First-principles data

| crystal | symmetry | method | mean Bader basin volume V_Bader of K [Å³] | mean Bader basin volume V_Bader of Sr [Å³] | mean Bader basin volume V_Bader of Sn [Å³] | mean Bader basin volume V_Bader of Cl [Å³] |
|---|---|---|---|---|---|---|
| KSrSnCl5 | C2/c | r²SCAN+rVV10 | 22.1 | 19.0 | 24.5 | 35.4 |